First-principles data

[r2SCAN with spin–orbit coupling] AgAuTe (space group C2/m) (remark: The undoped crystal's own electrons and holes change the coefficient by 10 μV/K or more up to 10²¹ per cm³ at 300 K, up to 10²¹ at 600 K and up to 10²¹ at 900 K, and the second set's often at heavier doping and lower temperature too. Those values hang on the overlap, and on giving electrons and holes the same relaxation time. r2SCAN can close a real gap. HSE06 gives these bands no gap): relaxation-time-normalized conductivity at 300 K (undoped, third-highest principal value) = 71 ×10¹⁸ per Ω m s, relaxation-time-normalized conductivity at 600 K (undoped, third-highest principal value) = 72 ×10¹⁸ per Ω m s, relaxation-time-normalized conductivity at 900 K (undoped, third-highest principal value) = 74 ×10¹⁸ per Ω m s
[r2SCAN+rVV10 and HSE06] AgO8S2Se (space group C2/m) (remark: has imaginary modes): high-frequency dielectric constant ε∞ = 3.56, refraction index = 1.89, Δn = 0.240, normal-incidence reflectance below the band gap = 0.094, electronic contribution to the polarizability = 17.7 Å³ per formula unit, maximum polar-mode LO frequency ωLO = 1333 cm^-1
[r2SCAN+rVV10] YBr3 (space group R-3): max. phonon frequency = 247 cm^-1, highest longitudinal-optic mode frequency at the Brillouin zone centre = 246 cm^-1, centroid of the phonon DOS = 114 cm^-1, Debye temperature ΘD based on the mean phonon frequency ⟨ω⟩ = 219 K, largest gap in the vibrational density of states (VDOS) = 21 cm^-1, ZPE = 21.3 meV atom⁻¹
[r2SCAN+U] B2CrInO6 (space group R-3), temp. 600 K: cubic-to-harmonic force ratio in percent at classical thermal displacements = 18, 100 × τ_4ph⁻¹/τ_total⁻¹ for heat-carrying modes = 7, percent of lattice heat conduction due to interband phonon tunneling = 4